DFT results

Compound  Space group  Theory  Result
CrPHS  R3m  r²SCAN+rVV10  ab-plane hole mass 1.2 mₑ; m*_h,∥c 2.8 mₑ
Th2H2SeS2  R-3m  r²SCAN+rVV10  ab-plane hole mass 1.8 mₑ; m*_h,∥c 1.9 mₑ
Ba2PuO5(OH)  P1  r²SCAN  hole mass along an axis tilted 14° from [1−10] 2.7 mₑ; hole mass along an axis tilted 13° from [110] 8.2 mₑ; effective mass of holes at 10° to the ab-plane normal 23 mₑ
ScGaO3  R-3  r²SCAN  ab-plane hole mass 1.9 mₑ; m*_h,∥c 2.6 mₑ
MnCl3  P-1  r²SCAN+U+rVV10  hole mass along an axis tilted 21° from [1−11] 6.2 mₑ; effective hole mass along a direction tilted 16° from the c axis 16 mₑ; hole mass along an axis tilted 10° from [110] 20 mₑ
ZnCoGeO4  Cmcm  r²SCAN+U  m*_h,∥c 5.9 mₑ; hole effective mass along the b axis 7.2 mₑ; hole effective mass along a 19 mₑ
C11H15N5S  P-1  r²SCAN+rVV10  effective mass of holes at 15° to the b-axis 3.1 mₑ; hole effective mass at 22° from the a axis 5.3 mₑ; effective mass of holes at 6° to the ab-plane normal 18 mₑ
Fr3Hg2Cl2F5  I4/mmm  r²SCAN+rVV10  ab-plane hole mass 1.8 mₑ